Formula	Space group	System	Functional	Remark	Result
a-Al2O3 (7.2 OH/nm²)	-	reaction O-H* + WCl5 → O-WCl4* + HCl at a full inhibitor layer of acetic acid (bound by AcOH + OH* → C2H3O2* + H2O; 5.4 per nm²), less one molecule per cell,, 1.11 nm² cell	r²SCAN+rVV10	not checked against measurements; from a constrained structure, not a true saddle; one patch of a glass that a learned potential made; the reference layer relaxed to a lower form; the slab has a lower form	apparent barrier (transition state vs. separated reactants) 1.48 eV; activation energy Ea referenced to the adsorbed state 3.12 eV; transition-state energy difference between the inhibited and uninhibited surfaces (inhibited − uninhibited, each at its best site) 2.89 eV
4H-SiC	P63mc	interstitial Ti, 4H polytype, charge +2, spin 1, about C3v symmetry, nucleus: Ti with 6 C at 2.09 to 2.34 Å and 6 Si at 2.22 to 2.53 Å, part of the defect and with the most spin	DD-PBE0 on HSE06 geometries	transition-metal guests' couplings missed their lab check; much of the isotropic part may be the PAW potential's error; the orbital term is left out, and may be large	isotropic hyperfine parameter a for ⁴⁷Ti 18.5 MHz
a free-standing (101) film of 4 cation layers cut from anatase (I41/amd) TiO2	-	2×1 cell, with 2 H2O taken up on each face per 39 Å² cell	r²SCAN+rVV10	not checked against measurements	mean effective coordination number CN_eff for cation plane 1 from the top surface and its counterpart from the bottom surface 5.4; mean effective coordination number CN_eff for cation plane 2 from the top surface and its counterpart from the bottom surface 5.9
atomic H adsorbed on fluorinated bixbyite Y2O3(111), with 3.1 bridging F per nm²	-	coverage 0.52 per nm²	r²SCAN+rVV10	not checked against measurements	adsorption energy (negative if bound) -1.27 eV; E_ads (vs. ½ H2) 1.07 eV
underdense amorphous InGaZnO4 of density 4.75 g/cm³	-	O atom (neighbours Ga at 1.81 Å (which has 4 O), Zn at 1.86 Å (3 O), Ga at 1.99 Å (3 O); 2.67 Å from the defect) at an O vacancy holding two H (charge 0; as two H on metals; the missing O was bonded to 1 Ga and 2 Zn; nearest metals Ga at 1.8 Å, Zn at 2.0 Å, Zn at 2.8 Å, In at 2.9 Å and Ga at 3.7 Å)	LAK on r²SCAN geometries	such values missed their lab check; a learned potential made the glass	¹⁷O quadrupolar coupling constant C_Q 4.88 MHz; EFG asymmetry parameter η 0.59
SiOCl⁺ formation from gas-phase SiOClBr (e⁻ + SiOClBr → SiOCl⁺ + Br + 2e⁻)	-	-	ωB97M-V//ωB97X-D3(BJ)	not checked against measurements	thermochemical threshold at 0 K 12.82 eV
the gas-phase dissociation YEtCl2⁺ → YCl2 + C2H5⁺	-	-	ωB97M-V//ωB97X-D3(BJ)	not checked against measurements	reaction energy for dissociation at 0 K 2.77 eV
removal of OAc from gaseous Mg(OAc)2 to leave Mg(OAc)	-	-	PBE0-D3(BJ)//ωB97X-D3(BJ)	not checked against measurements	D_0 5.27 eV
amorphous In-Zn oxide (In:Zn = 1:5)	-	Zn atom (bonded to 4 O; 3.98 Å from the defect) at an O vacancy holding one H (charge -1; as H on metal; the missing O was bonded to 4 Zn; nearest metals Zn at 1.8 Å, Zn at 1.9 Å, Zn at 2.2 Å, Zn at 2.8 Å and Zn at 3.4 Å)	LAK on r²SCAN geometries	such values missed their lab check; a learned potential made the glass; it may ionize in a larger cell; metals trap two of the electrons, and in HSE06 such forms are almost never as stable as charge +1	⁶⁷Zn quadrupole coupling constant (C_Q) -26.6 MHz
Ce-doped anatase TiO2 (1 Ce replacing Ti per 16 f.u.)	-	stress-free, space group C2, the ideal anatase cell's axes a ≤ b	r²SCAN+rVV10	not checked against measurements; includes local shifts around the defects	average a-axis polar displacement of titanium atoms 0.005 Å; mean Ti polar displacement along the b axis 0.005 Å; c component of the average Ti polar displacement 0.000 Å
non-polar orthorhombic (Pbcn) Hf0.75Zr0.25O2 with uncompensated vacancies on 1.56% of the O sites	-	stress-free, one quasi-random Hf24Zr8O63 cell	r²SCAN+rVV10	-	average QTAIM atomic charge of Hf 2.74 e; average QTAIM atomic charge of Zr 2.55 e; average QTAIM atomic charge of O -1.37 e
TS of the silylation SnCl4(g) + SiHCl3(g) → Sn(SiCl3)Cl3(g) + HCl(g)	-	singlet path	ωB97X-D3(BJ)	-	absolute value of the imaginary frequency 1198 cm⁻¹; Sn–H distance for the extra bond between the two reactants 2.06 Å; Mayer bond order for the additional inter-reactant Sn-H bond 0.14; sum of Hirshfeld charges on the atoms of the first reactant -0.02 e
the gas-phase dissociative ionization e⁻ + CH2(SiCl3)2 → SiCl3CH2SiCl2⁺ (rearranged) + Cl + 2 e⁻	-	parent molecule: bis(trichlorosilyl)methane	PBE0-D3(BJ)//ωB97X-D3(BJ)	not checked against measurements	thermochemical threshold at 0 K 11.36 eV
β-Si3N4(0001) functionalized with NH2 at 6.0/nm² and NH at 6.0/nm²	-	band of the antisymmetric deformation of CH3 bonded to C (mixed with the umbrella of CH3 bonded to O; antisymmetric deformation of CH3 bonded to O; 5 modes per cell) at the reacting site after the step N-H* + Hf(MeCp)2Me(OMe) → N-Hf(MeCp)2(OMe)* + CH4, 1.5 nm² cell	rev-vdW-DF2	such values missed their lab check in r2SCAN+rVV10; the product may have lower forms	intensity-weighted mean harmonic frequency 1432 cm⁻¹
B substituting for Si at the metastable form of the coincidence interface of C54 TiSi2(001) with N-terminated wurtzite AlN(000-1)	-	one solute atom per 0.79 nm², matched at 4:9 surface cells, rotated by 0.1°, AlN strained by 2.5% and 1.9%, with a the shortest axis and c the longest	RPBE	not checked against measurements; an idealized interface, with no sites tried inside the AlN; the clean interface may be only metastable	solute binding energy at the most stable site relative to a substitutional site in bulk TiSi2, negative if bound -1.16 eV
rupture of the Si–N linkage of the Si(NH2)2-NH moiety in a ring-shaped silicon nitride model cluster, Si(NH2)2NH(SiH2NH)2, by HF in water	-	3 further explicit waters, etchant at 1 mol/L, associative path	LC-ωPBE-D3(BJ)/SMD//B3LYP-D4	this method missed its lab check	G_rel of the 4th intermediate (adduct, 25 °C, separated reactants as reference) -7.9 kJ/mol; Gibbs free energy change from the separated reactants to the product complex at 25 °C -80.3 kJ/mol
the gas-phase ligand exchange CuI + Zn(C2H5)2 → Cu(C2H5) + Zn(C2H5)I	-	-	collision-limit rate theory on PBE0-D3(BJ)//ωB97X-D3(BJ)	not checked against measurements; no saddle was found, and the real rate may be far lower	upper limit to log₁₀ k at 100 °C (high-pressure limit, k in cm³ molecule⁻¹ s⁻¹) -9.8; upper limit to log₁₀ k at 200 °C (high-pressure limit, k in cm³ molecule⁻¹ s⁻¹) -9.7; upper limit to log₁₀ k at 300 °C (high-pressure limit, k in cm³ molecule⁻¹ s⁻¹) -9.7; upper limit to log₁₀ k at 400 °C (high-pressure limit, k in cm³ molecule⁻¹ s⁻¹) -9.6
cleavage of the Y–O bond of Y(OH)2(H2O)–OSi(OH)3, a molecular model of yttrium silicate, by HF together with H3O⁺ in water	-	3 further explicit waters, etchant at 1 mol/L, its parts already together, a path on which the metal first binds the new group	B3LYP-D4/C-PCM	this method missed its lab check; the metal has fewer neighbors than in many solids, so may react far more easily than its film; the metal may hold too few waters; ωB97M-V's barriers on metals are below measured ones; forms with a further bridge, which can be much lower, were left out	free energy difference at 25 °C between the two points that fix the ωB97M-V barrier (upper minus lower) 32.8 kJ/mol
phosphosilicate glass with one P to eight Si (modelled as Si32P4O74)	-	reaction P=O + H2O → P(OH)-OH of one molecule with one P=O bond, mean over 3 typical bonds	r²SCAN on r²SCAN+rVV10 geometries	barely checked against measurements; the glass is a bond-switching model; probably about 0.2 eV too low, to judge by coupled cluster on molecules	ΔE‡ (relative to the separated gas molecule and glass) 1.25 eV; barrier height from the molecule's lowest-energy configuration adjacent to the bond 1.62 eV
the reaction Mo(N(CH3)2)4(g) + 2 SiH3CH3(g) → MoSi2(s) + 2 HN(CH3)2(g) + 2 CH3NCH2(g) + 2 H2(g) + 2 CH4(g)	-	-	ωB97M(2) with measured sublimation enthalpies and rev-vdW-DF2's formation energy of the solid	the same calculation in ωB97M-V missed its lab check	reaction enthalpy ΔH at T = 298 K -2.00 eV
gaseous MoSF3	-	name: trifluorosulfidomolybdenum	B2GP-PLYP-D3(BJ)//ωB97X-D3(BJ)	not checked against measurements; spin-contaminated	vertical electron detachment energy of the anion 3.28 eV
Cl-terminated Si(100)-(2×1) (one Cl per dimer atom)	-	one impact of a neutral 50 eV Ar atom, incident along the normal, on a line that passes 0.51 Å from Cl 1.9 Å above the top and 0.27 Å from Si at the top, slab at 0 K, depths below the host's highest atom, negative above it	r²SCAN molecular dynamics	one trajectory, not a mean	PE gain (t = 376 fs) 20.75 eV
decomposition C2H5* → C2H4* + H* over Si-terminated PtSi(011), indexed with b < a < c	-	-	r²SCAN+rVV10//rev-vdW-DF2	the same calculation in rev-vdW-DF2 missed its lab check	barrier height from the adsorbed reactant to the transition state 1.63 eV
c-CeO2(111) (fluorite, Fm-3m, free-standing slab, 5 cation layers)	-	with 7 H2O taken up on each face per 51 Å² cell	r²SCAN+rVV10	not checked against measurements	mean bond distance from surface OH to its 3 neighbouring cations 2.47 Å; ⟨q_Bader⟩ of μ_3-OH at the surface -0.66 e; Bader charge averaged over surface H2O species that bind no cation -0.01 e; mean cation–H2O bond distance for 1-fold coordinated H2O at the surface 2.61 Å; mean QTAIM charge of surface H2O with 1 nearest-neighbour cation -0.01 e